First-principles data

Formula, Symmetry, Functional, Total magnetic moment per atom [μB/atom]
TaAlC2, I-42d, DFT (r2SCAN), 0.0